{"formula": "Ca2Cd5", "sg": "#72", "xc": "r2SCAN, with independent particles", "imaginary refractive index k of the film at 193 nm": 1.50, "optical constant n of the film at a wavelength of 193 nm": 0.53}
{"formula": "GaAlSb2", "sg": "#160", "xc": "HSE", "lattice thermal conductivity (LTC) along the highest-LTC direction, HSE06-BTE, 300 K [W/(m K)]": 44.15}
{"formula": "Cu8In", "sg": "#139", "xc": "phonons alone in r2SCAN, at 300 K", "electron MFP at room temperature (r²SCAN, incl. SOC correction if any) [nm]": 24.0, "r2SCAN electron-phonon resistivity at room temperature, SOC-corrected where applicable [uOhm cm]": 3.39}
{"formula": "LaCoN3", "sg": "P21/c", "xc": "r²SCAN", "remark": "the magnetic order is undecided", "largest local moment [Bohr magnetons]": 1.13, "magnetization [T]": 0.00, "energy change from FM to the most stable non-FM ordering [meV per magnetic atom]": -2}
{"formula": "Ag2CrO4", "sg": "Pnma", "case": "(010) surface, no spin", "xc": "r2SCAN+rVV10", "remark": "may be polar", "specific surface energy [J m⁻²]": 0.74}
{"formula": "LiSi2N3", "sg": "#36", "xc": "AMSET without the carriers' screening of phonons (r2SCAN's bands fitted to HSE06's, with spin-orbit coupling)", "hole mobility at 600 K (AMSET) [cm²/(V s)]": 5, "AMSET-calculated p-type power factor maximized over carrier concentration at 600 K [μW/(cm K²)]": 7.9, "AMSET thermopower at 600 K for 10¹⁹ cm⁻³ hole doping [μV K⁻¹]": 516, "maximum p-type thermoelectric figure of merit at 600 K (assumed κL)": 0.41, "hole mobility μh at 600 K along the second-highest-mobility axis (AMSET) [cm²/(V s)]": 4, "hole POP scattering rate at 600 K (undoped crystal) [per ps]": 144.3}
{"formula": "Nb4Ru", "sg": "#166", "case": "(12-35) surface", "xc": "r²SCAN", "work function φ [eV]": 3.83}
{"formula": "RuCu2Ga7", "sg": "#128", "case": "(110) surface", "xc": "r²SCAN", "specific surface energy [J m⁻²]": 0.96}
{"formula": "LaAu3Si2", "sg": "#63", "xc": "r²SCAN", "K0 [GPa]": 117}
{"formula": "Bi2MgSnO6", "sg": "#146", "case": "gap: G0W0, wavelength: 248, period: 100, width: 30, height: 150", "xc": "Meep, on r2SCAN with the gap of G0W0 from r2SCAN", "248 nm extinction ratio as a wire-grid polarizer [dB]": 9.5, "pass-axis transmittance of the wire grid at 248 nm [%]": 66}
{"formula": "Ti2Ge", "sg": "#189", "xc": "r2SCAN+rVV10, at 300 K with vibrations", "equilibrium volume at room temperature (r2SCAN + phonons) [Å3/atom]": 16.26}
{"formula": "InGa2P3", "sg": "#9", "xc": "r2SCAN+rVV10", "D_calc [g cm⁻³]": 4.42, "E_hull (compound itself excluded from the hull) [meV atom⁻¹]": 14, "E_coh per atom [eV atom⁻¹]": 3.67}
{"formula": "Ca2Mg2As2O", "sg": "#12", "xc": "r²SCAN", "DOS effective mass of electrons mde [m0]": 0.68, "DOS effective mass md* for holes [m0]": 0.83, "closest approach in energy of the next band to the lowest conduction band in the vicinity of the CBM [eV]": 0.55, "minimum directional electron effective mass [m0]": 0.21, "effective electron mass mn* in the direction of largest mass [m0]": 2.61, "abs(Ec↑ − Ec↓) [eV]": 0.00}
{"formula": "Ga4GeSb2Se", "sg": "I-42m", "xc": "r2SCAN+rVV10", "highest principal lattice thermal conductivity (LTC) at room temperature from an r2SCAN phonon BTE calculation [W/(m K)]": 10.22}
{"formula": "MgHg2CdS4", "sg": "#121", "xc": "r²SCAN", "formation enthalpy [eV atom⁻¹]": -0.71}
{"formula": "In2Ga4O9", "sg": "#165", "xc": "r²SCAN", "lattice thermal conductivity along the a axis at room temperature from the Boltzmann transport equation with r2SCAN [W/(m K)]": 6.34, "lattice contribution to the thermal conductivity along b at room temperature (Boltzmann transport, r2SCAN meta-GGA) [W/(m K)]": 6.34, "κph ∥ c (300 K, BTE, r2SCAN) [W/(m K)]": 8.68, "phonon mean free path at 50% cumulative lattice thermal conductivity at room temperature (BTE, r2SCAN) [nm]": 43.6, "direction-averaged phonon thermal conductivity of the isotopically pure crystal at room temperature from the Boltzmann transport equation with r2SCAN [W/(m K)]": 7.19, "four-phonon scattering rate of heat-carrying phonons normalized to their total rate at room temperature (Boltzmann equation, r2SCAN functional) [%]": 7.0}
{"formula": "CaFe2O4-type CaCo2O4", "xc": "AMSET without the carriers' screening of phonons (r2SCAN's bands fitted to HSE06's, with spin-orbit coupling)", "n-type carrier mobility at 900 K computed with AMSET [cm²/(V s)]": 1, "maximum n-type power factor at 900 K (AMSET) [μW/(cm K²)]": 5.0, "S (AMSET, ne = 10¹⁹ cm⁻³, T = 900 K) [μV K⁻¹]": -660, "maximum n-type thermoelectric figure of merit at 900 K for an assumed κL": 0.42, "AMSET electron mobility along the second-best axis at 900 K [cm²/(V s)]": 1, "intrinsic electron–polar-phonon scattering rate at 900 K [per ps]": 311.2}
{"formula": "Co2Ge", "sg": "#62", "xc": "GGA-PBEsol", "net magnetic moment μ [μB/atom]": 0.25}
{"formula": "La3MnFeS7", "sg": "#173", "xc": "HSE", "theoretical VBM–CBM gap [eV]": 2.32}
{"formula": "AgCuAl2S4", "sg": "#121", "xc": "HSE", "theoretical min. direct gap [eV]": 2.58}
{"formula": "rhombohedral Al4C3", "xc": "PBE0", "formation enthalpy [eV atom⁻¹]": -0.19, "measured": "formation enthalpy -215.8 kJ/mol (298 K)"}
{"formula": "CuZnGaSe3", "sg": "Cm", "xc": "HSE", "theoretical VBM–CBM gap [eV]": 1.25}
{"formula": "GaSb3O6", "sg": "Cc", "xc": "r2SCANh", "formation enthalpy [eV atom⁻¹]": -1.46}
{"formula": "PtIrTe3", "sg": "#166", "xc": "r2SCAN+D4", "K0 [GPa]": 64}